Calculated properties

We ran PET-MAD-S 1.6 (machine-learned potential) on YSc2In3N6 (P3m1, No. 156) and found that its heat of formation is -1.0 eV atom⁻¹.
We ran PET-MAD-S 1.6 (machine-learned potential) on InAlAsSb (Pmm2, No. 25) and found that its heat of formation is -0.3 eV atom⁻¹.